DFT results

Ge(Sn) (6-fold site) in SrSn₂Te₃ [No. 26] (1 in 8) was studied in HSE06 hybrid DFT, where its calculated widest gap near the Fermi level equals 0.809 eV and its calculated gap between filled and empty levels equals 0.809 eV.
Within DFT (PBEsol), K(Ba) in Ba₂V₂O₇ (barium pyrovanadate) [No. 12] (1 in 6) is found to have a net spin moment of the cell of 1 μB and a largest spin moment on one atom of 0.069 μB.
YCuBC(100) [No. 129] (5.3 Å film) was studied in r2SCAN+rVV10 (remark: doubtful: it includes the strain energy of another functional's geometry), where its surface energy equals 2.30 J/m².
Within r2SCAN meta-GGA, Ca(Pd)⁰ in Ca₂Pd₃Si [No. 166] (24-atom cell, from the pure elements) is found to have a defect formation energy of 2.65 eV.
In₂Al₄P₅As [No. 156] was studied in DFT (PBEsol), where its bulk modulus equals 77 GPa.
Within HSE06 hybrid DFT, TaNbVW(110) [No. 216] (11.2 Å film) is found to have a density of states within about 0.2 eV of the Fermi level of 0.907 states/eV per atom.
Within rVV10, Sb(Te) (site 2 of 2) in Pt₂SSe₂Te [No. 6] (1 in 4) is found to have a substitution energy of 0.01 eV.
Ti₂VSi₂Ge [No. 65] was studied in DFT (PBEsol), where its density of states within about 0.2 eV of the Fermi level equals 0.603 states/eV per atom, its shear modulus (Hill average) equals 51.49 GPa, its Young's modulus (Hill average) equals 138.4 GPa, its Poisson's ratio (Hill average) equals 0.344, its longitudinal speed of sound in a polycrystal equals 6.319 km/s and its transverse speed of sound in a polycrystal equals 3.080 km/s.
VW₂CN₂(112̄0) [No. 187] (8.5 Å film) was studied in v2-sregTM, where its work function equals 4.76 eV.
SnSe3 [P21/m] was studied in DFT-LDA (remark: doubtful: it includes the strain energy of another functional's geometry), where its energy of formation equals -0.15 eV per atom.
Al₅NP₃As [No. 44] was studied in PET-OMat-S (machine-learned potential) (remark: without LO-TO splitting), where its top optical phonon equals 516 cm⁻¹.
Within optPBE-vdW, TaW₂Mo₈ [No. 12] is found to have a density of states within about 0.4 eV of the Fermi level of 0.573 states/eV per atom.
Within PBEsol+SOC, EuHCl (europium hydride chloride) [No. 129] is found to have a largest spin moment on one atom of 6.601 μB and a largest orbital moment on one atom, in size of 0.126 μB.
Within DFT (PBEsol), V(In)⁰ in Ti₂InN [No. 160] (28-atom cell, from the pure elements) is found to have a defect formation energy of 1.91 eV.
V(Ge)⁰ (site 7 of 8) in Sn₅Ge₈C [No. 8] (42-atom cell) was studied in r2SCAN meta-GGA, where its mean outward shift of the defect site's first shell of neighbours equals -0.527 Å and its largest shift of a host atom equals 2.148 Å.
Within HISS, ScInN₂ [No. 26] is found to have a calculated band gap of 3.44 eV.